{"formula": "beta-Ga2O3", "sg": "C2/m", "case": "Li on Ga's site next to Zr on Ga's site, charge 0, spin 1/2, on the Ga site with 4 O at a mean 1.84 Å and the Ga site with 6 O at a mean 2.00 Å, about C1 symmetry, nucleus: Zr with 6 O at 1.92 to 2.29 Å, part of the defect, 4.48 Å from the atom with the most spin", "xc": "HSE06", "quadrupolar coupling constant of ⁹¹Zr [MHz]": -52.0, "ηQ": 0.85, "net spin within the atom's Voronoi cell [electrons]": 0.000}